Computed values

Calculations on the lithium chromium oxide Li₃Cr₄O₈ (R3̄m) with r2SCAN+U yield a density of 4.24 g/cm³ and an energy above competing phases of 40 meV/atom.

Calculations on the Li-Au-Bi compound Li₅AuBi₂ (R3̄m) with r2SCAN+rVV10 yield a net magnetic moment of 0.0 μB per atom.

Calculations on the thallium molybdenum chloride TlMoCl₃ (P2₁/m) with r2SCAN+U+rVV10 yield a volume of 27 Å³ per atom.

Calculations on Te₂O₃F₂ (P1̄) with r2SCAN+D4 yield a formation energy of -1.5 eV per atom.

Calculations on AlCl2F (Immm) with r2SCAN+rVV10 yield a volume of 18 Å³ per atom.

Calculations on the Ti-Al compound TiAl₂ (Cmmm) with DFT (PBE) yield a formation energy of -0.4 eV per atom.

With DFT (PBE), we obtain for the cesium vanadium selenide Cs₃VSe₄ (I4̄3m) a net magnetic moment of 0.0 μB per atom.

Calculations on the Fe-Ga-Al compound Fe₂GaAl₃ (P4mm) (spin polarisation off) with DFT (r2SCAN) yield a density of 5.82 g/cm³ and a cohesive energy of 3.99 eV/atom.

Calculations on Cs₃SbO₄ (P4̄3m) with DFT (r2SCAN) yield a formation energy of -1.6 eV per atom.

Calculations on NbReGa8 (Pm-3m) with DFT (r2SCAN) yield a bulk modulus of 97 GPa.

Calculations on Zn₂FeOCl₅ (Amm2) with r2SCAN+U+rVV10 yield a net magnetic moment of 0.0 μB per atom.

Calculations on the rubidium scandium zirconium oxide RbScZrO₄ (P2₁/m) with r2SCAN+rVV10 yield a calculated least direct gap of 4.79 eV.